Computed values

r²SCAN+rVV10 shifted to the HSE06 gap predicts that Rb3LiNp2S6 (rubidium lithium neptunium sulfide) (C2/m) has a theoretical optical absorption onset relative to E_g of 0.01 eV, a direct absorption onset at α = 10 μm⁻¹ of 3.56 eV, a direct optical absorption coefficient α at λ = 589 nm of 0.00 per μm and an ideal solar cell efficiency η (thickness L = 0.5 μm, direct absorption) of 11.3 %. DFT (r2SCAN) gives Sr2MgRhO6 (strontium magnesium rhodium oxide) (I4/m) an enthalpy of formation of -2.2 eV atom⁻¹. r²SCAN+rVV10 gives C14H16CuF6N8O6S2 (P-1) a splitting between the top valence band and the next same-spin band of 0.35 eV and an absolute energy difference between the majority- and minority-spin VBMs of 0.30 eV. r²SCAN+rVV10 gives Ba2MgSbAs (Cmc21) a hull distance of 30 meV atom⁻¹, a cohesion energy of 3.62 eV atom⁻¹, a ρ of 4.73 g cm⁻³ and a formation energy with SOC of -1.198 eV atom⁻¹. DFT (r2SCAN) gives intermetallic MgRuIr2Ga4 (R-3m) an elastic modulus c11 of 268 GPa, an elastic modulus c12 of 162 GPa, an elastic modulus c13 of 117 GPa, an elastic modulus c33 of 275 GPa, an elastic modulus c44 of 60.3 GPa and an elastic modulus c14 of -25.0 GPa. DFT (r2SCAN) gives Sc3ZrZn4 (P4/mmm) a resistivity × MFP, worst axis of 24.0 ×10⁻¹⁶ Ω m² and a degree of spin polarization of the current of -5 %. r²SCAN+rVV10 gives C14H22N8O12 (P-1) an enthalpy of formation of -0.3 eV atom⁻¹. r²SCAN+U+rVV10 gives Li2MoBr6 (lithium molybdenum bromide) (R-3) a ⟨V_Bader⟩(Li) of 3.7 Å3, a ⟨V_Bader⟩(Mo) of 13.7 Å3 and a ⟨V_Bader⟩(Br) of 34.7 Å3. r²SCAN+rVV10 predicts that Rb2KAg3P2 (R-3m) has a magnitude of e²qQ/h at the K site of 1.46 MHz, a max. NQR freq. (K) of 0.728 MHz, a V_zz at the Ag nucleus of -21.7 ×10²¹ V/m², an Ag-site field-gradient asymmetry parameter of 0.17, a V_zz at the P nucleus of 0.67 ×10²¹ V/m² and a P-site field-gradient asymmetry parameter of 0.00. r²SCAN+U+rVV10 gives K2MoBr5Cl (C2) an enthalpy of formation of -1.3 eV atom⁻¹. DFT (r2SCAN) gives TiTa4Fe5 (P4/mmm) a saturation magnetisation μ_0M_s of 0.33 T and a degree of spin polarisation at the Fermi energy of 66 %. r²SCAN+U predicts that paraelectric hexagonal YMO has a m_h* (ab plane) of 0.80 mₑ and a m*_h,∥c of 8.7 mₑ. DFT (r2SCAN) predicts that Mg2AgAu (Fm-3m) has a density of states at the Fermi level with spin-orbit coupling of 0.26 per eV per atom. r²SCAN shifted to the HSE06 gap gives Cu1 K2 O7 P2 (P-42_1m) a long-wavelength index of refraction of 1.57, a high-frequency relative permittivity of 2.47, a 589 nm refractive index of 1.59, a long-wavelength refractive-index anisotropy of 0.061, a birefringence Δn at 589 nm of 0.081 and a ν_d of 30. DFT (r2SCAN) predicts that potassium copper phosphate (KCuPO4) (Pbca) has a splitting between the top valence band and the next same-spin band of 0.00 eV. DFT (r2SCAN) gives leucophanite (NaCaBeSi2O6F) a Be–F nearest-neighbor distance of 1.59 Å, a Be–O nearest-neighbor distance of 1.59 Å, a Si–O nearest-neighbor distance of 1.59 Å, a Na–O nearest-neighbor distance of 2.33 Å and a Ca–O nearest-neighbor distance of 2.34 Å. r²SCAN + spin-orbit coupling gives Ba2PtTiO6 (barium platinum titanium oxide) (Fm-3m) a spin splitting of the valence band of 0.00 meV, a linear spin-splitting coefficient for holes of 0.00 eV Å, a spin-splitting energy ΔE (CB) of 0.00 meV and a spin-splitting coefficient α for conduction electrons of 0.00 eV Å. r²SCAN+U gives vanadyl difluoride (VOF2) (Cc) a net magnetic moment μ of 0.1 μB per atom. DFT (r2SCAN) gives Hf2PtAu6 (C2/m) a hafnium 5d density of states at the Fermi energy per eV per hafnium atom of 0.69, a platinum 5d density of states at the Fermi energy per eV per platinum atom of 0.19 and a gold 5d density of states at the Fermi energy per eV per gold atom of 0.084. r²SCAN+rVV10 predicts that Tl2MnSnTe4 (thallium manganese tin telluride) (I-42m) has a splitting between the top valence band and the next same-spin band of 0.40 eV. DFT (r2SCAN) predicts that intermetallic Cu4Zn4Ga (I4/mmm) has an imaginary part of the dielectric constant due to interband transitions at 3 eV of 9.6 and an imaginary part of the dielectric constant due to interband transitions at 5 eV of 6.4. r²SCAN+rVV10 predicts that Ba2Zn2Bi3 (Cmcm) has an imaginary part of the dielectric constant due to interband transitions at 0.5 eV of 22, an imaginary part of the dielectric constant due to interband transitions at 0.75 eV of 16, an imaginary part of the dielectric constant due to interband transitions at 1 eV of 11, an imaginary part of the dielectric constant due to interband transitions at 1.25 eV of 11, an imaginary part of the dielectric constant due to interband transitions at 1.5 eV of 18 and an imaginary part of the dielectric constant due to interband transitions at 2 eV of 22. DFT (r2SCAN) gives CaLaCu2Ge4 (calcium lanthanum copper germanide) (Amm2) an atomic volume of 20 Å3/atom. DFT (r2SCAN) predicts that V2Rh5Pt5 (C2/m) has a L* value of 89, a color coordinate a* of 0.00, a color parameter b* of 0.00 and a CIELAB chroma of 0.00. r²SCAN+U gives Sr6AlMo3O14 (C2) a maximum sphere-projected spin moment of 1.42 μB. DFT (r2SCAN) gives Ca2Au2Sn (P4/mbm) a reflectivity at 450 nm of 53 %, a reflectivity at 550 nm of 59 %, a reflectivity at 633 nm of 64 % and a reflectivity at 650 nm of 65 %. hybrid DFT (HSE06) gives Cu5(NH3)4(CN)6 (P2_1/c) a theoretical band gap of 3.0 eV. DFT (r2SCAN) predicts that BaZnO2 (Cmcm) has an elastic modulus c11 of 194 GPa, an elastic modulus c12 of 73.9 GPa, an elastic modulus c13 of 47.8 GPa, an elastic modulus c22 of 184 GPa, an elastic modulus c23 of 63.1 GPa and an elastic modulus c33 of 165 GPa. DFT (r2SCAN) gives intermetallic Ag2Zn4Ga (C2/m) a shear modulus G of 38.1 GPa, a Young's modulus of 100 GPa, a Poisson coefficient of 0.31, a ρ of 8.10 g cm⁻³, a bulk modulus of 89.1 GPa and an elastic anisotropy (universal index) of 0.98. DFT (r2SCAN) predicts that intermetallic Hf3ZnAl2 (P4/mmm) has a density of states at the Fermi level with spin-orbit coupling of 0.82 per eV per atom and an E_coh with spin-orbit coupling of 4.77 eV atom⁻¹. DFT (r2SCAN) predicts that Na2PuO4 (sodium plutonium oxide) (Pbam) has an n-type DOS effective mass of 7.9 mₑ, an effective conduction band density of states (300 K) of 5.6e+20 cm^-3, a gap to the next-higher conduction band in the same spin channel of 0.00 eV, an energy separation to the opposite-spin conduction band minimum of 0.73 eV, a hole effective mass of 2.8 mₑ and a m_h* (DOS) of 9.9 mₑ. DFT (r2SCAN) gives Ag5In (C2/m) a L* value of 90, a color coordinate a* of 4, a color parameter b* of 8 and a CIELAB chroma of 9.